compound  space group  theory  mean distance from Sc to its 4 nearest neighbours [Å]
InGaSc2O6  Cm  DFT-PBE  2.080